First-principles data

- MgMnCoPt [F-43m, no. 216]: DFT-HSE06 E_form -0.54 eV/atom
- WSi4C5 [R3m, no. 160]: DFT-PBEsol E_form -0.03 eV/atom
- Na4NiPtSe4 [Cm, no. 8]: DFT-r2SCAN (remark: doubtful: it includes the strain energy of another functional's geometry) E_form -0.91 eV/atom
- Mo2Ir3Ni3 [P-6m2, no. 187]: r2SCAN-L (remark: doubtful: it includes the strain energy of another functional's geometry) E_form -0.19 eV/atom